intermediate in the aqueous oxidation of the Si-Si bond of Si(SiH3)F2-SiH3 (a cluster model of silicon) by H2O2 with HF, 3 further explicit waters, etchant at 1 mol/L, its parts already together, multistep oxidation; at this point: adduct by ωB97M-V/SMD//B3LYP-D4 -> Si–Si(leaving group) Wiberg bond index 0.90, IAO atomic charge at the Si centre 1.15 e, q$_{IAO}$(leaving Si) 0.32 e, Wiberg bond index of the newly formed Si–O bond 0.43
hexagonal boron nitride, substitutional Si on the B site, at the measured lattice, charge +1, atom: N with 3 B at 1.53 Å and 1 Si at 1.96 Å, 2.0 Å from the defect by r²SCAN ΔSCF (remark: such values missed their lab check) -> N 1s core-level shift relative to the perfect crystal 2.54 eV, initial-state contribution to the N 1s core-level shift relative to the perfect crystal 2.75 eV, core-hole screening component of the nitrogen 1s XPS chemical shift vs. the defect-free crystal -0.21 eV
amorphous InZnO_x (In/Zn = 1/1), Zn atom (bonded to 4 O; 3.01 Å from the defect) at interstitial H (charge +1; as a hydroxyl; nearest metals Zn at 2.5 Å, In at 2.6 Å, In at 2.6 Å, Zn at 2.6 Å and Zn at 2.9 Å) by LAK on r²SCAN geometries (remark: such values missed their lab check; a learned potential made the glass; includes a lasting rearrangement of the glass) -> QCC C_Q for Zn-67 32.7 MHz
SiH$_3$F* → SiH$_2$F* + H* on Mo(111) by optB88-vdW//rev-vdW-DF2 (remark: the same calculation in rev-vdW-DF2 missed its lab check; it probably has a faster way to split) -> energy barrier for the surface reaction from the adsorbed initial state 0.03 eV, transition-state energy relative to the gas-phase reactant -1.36 eV
Cu monomer on a monolayer of W strained pseudomorphically to Ru(0001) by transition-state theory on PBEsol with r²SCAN+rVV10's prefactor (remark: not checked against measurements; the added element's arrangement is assumed; only a scale, as the barrier is under 3 kT) -> hopping rate per path in the easiest direction at 250 °C 2.1e+11 s⁻¹, hopping rate per path in the easiest direction at 400 °C 3.4e+11 s⁻¹
gas-phase reaction AuCl(N2) → AuCl + N2 by a collision-limit estimate on PBE0-D3(BJ) (remark: not checked against measurements) -> log10 k$_∞$ (s⁻¹), upper bound, 200 °C 4.4, log10 k$_∞$ (s⁻¹), upper bound, 300 °C 6.6, log10 k$_∞$ (s⁻¹), upper bound, 400 °C 8.2
beta-trisilicon tetranitride (space group P6$_3$/m), interstitial Mg, net charge +2 e by r²SCAN (remark: rough, as an atom is too loosely held to be harmonic) -> minimum principal value of the onsite force-constant tensor Φ$_{ii}$ of the magnesium atom 1.9 eV/Å², middle eigenvalue of the on-site force-constant matrix of Mg 6.9 eV/Å², largest eigenvalue of the on-site force-constant matrix of Mg 6.9 eV/Å²
calcium- and oxygen-doped cubic rocksalt AlN (8.33% of cation sites and 8.33% of anion sites, respectively), fully relaxed, single Al$_{44}$Ca$_4$N$_{44}$O$_4$ SQS by r²SCAN (remark: the same calculation in HSE06 missed its lab check) -> computed VBM–CBM gap (counting any defect levels) 4.40 eV